With PBEsol, we obtain for HfO8SiTi2 in No. 47 (at 7.5 GPa) a hole mass (harmonic mean over directions) of 2.160 m_e.

With r2SCAN, we obtain for O3SnTi in No. 38 a hole mass (harmonic mean over directions) of 0.485 m_e.

Calculations on MoNa4O8W in No. 216 (-1.2% uniaxial strain parallel to [110]) with r2SCAN (remark: doubtful) yield a hole mass (harmonic mean over directions) of 7.351 m_e.

With PBEsol, we obtain for Cu2MoNa2O6 in No. 5 (remark: doubtful) a hole mass (harmonic mean over directions) of 4.178 m_e.

With PBE, we obtain for ordered Na0.75Li0.25S in No. 164 (ε_biax = +1.2% in the (0001) plane) (remark: doubtful) a hole mass (harmonic mean over directions) of 1.270 m_e.

Calculations on W2MoO9 in P-3m1 (+1.6% uniaxial strain along [0001]) with PBE (remark: doubtful: the gap is so narrow that the bands may be inverted) yield a hole mass (harmonic mean over directions) of 1.685 m_e.

With rSCAN, we obtain for RuTeTi in No. 216 (ε_biax = +1.5% in the (111) plane) a hole mass (harmonic mean over directions) of 0.528 m_e, an energy relative to the unstrained cell of 6.262 meV/atom and a mean in-plane stress, positive in tension of 3.428 GPa.

With PBEsol, we obtain for wurtzite AlN in P63mc (-2.4% biaxial strain in the (10-10) plane, other dimensions held) a hole mass (harmonic mean over directions) of 0.673 m_e, an energy relative to the unstrained cell of 18.50 meV/atom and a mean in-plane stress, positive in tension of -12.33 GPa.